Calculated properties

r²SCAN predicts that trigonal YGePo in P3̄m1 has a volume per atom of 30.4 Å³/atom.
r²SCAN predicts that tetragonal BaO (barium oxide) in P4/nmm has a ΔH_f of -2.65 eV/atom. Experiment gives BaO (cubic, Fm-3m) a formation enthalpy of -558.1 kJ/mol (293 K).
r²SCAN gives orthorhombic Zn₄HfN₄ in Pbam (nonmagnetic calculation) a ρ of 7.75 g cm⁻³ and a cohesion energy of 3.95 eV/atom.
GGA-PBEsol gives the (0001) surface of Co2Ni6Cu2H5 in P-3m1 a surface energy of 1.45 J/m^2.
r²SCAN gives PbPtSe in P213 a ρ of 12.01 g cm⁻³, an E_hull (compound itself excluded from the hull) of 19 meV per atom, a cohesion energy of 4.14 eV/atom and a DOS(E_F) of 0.07 per eV per atom.
HSE06 gives monoclinic MgSiO₃ (magnesium metasilicate) in C2/c a calculated E_g of 6.11 eV. Experiment gives MgSiO3 (enstatite, Pbca) a band gap of 8.8 eV (300 K, normal-incidence specular reflectance).
r²SCAN predicts that orthorhombic Hf₂Mo₂N in Pmmm has a ΔH_f of -0.81 eV/atom.
r2SCAN+rVV10 predicts that triclinic LaGeO₂(PO₄) in P1̄ has a ρ of 5.56 g cm⁻³, an E_hull (compound itself excluded from the hull) of 81 meV per atom and a cohesion energy of 6.00 eV/atom.